Simulation summary

Formula & Symmetry & System & Functional & Remark & IP [eV] \\
\hline
Nd$_{2}$TeS$_{2}$ & P$\bar{3}$m1, #164 & (01$\bar{1}$1) facet & DFT (r2SCAN) & 4f levels left out & 5.6 \\
Li₃Nd₂ErSe₂S₄ & P-3m1, #164 & (0001)-oriented surface & DFT (r2SCAN) & 4f levels left out & 4.7 \\
orthorhombic Y$_{2}$TiO$_{5}$ & Pnma, #62 & (210) facet & DFT (r2SCAN) & - & 6.6 \\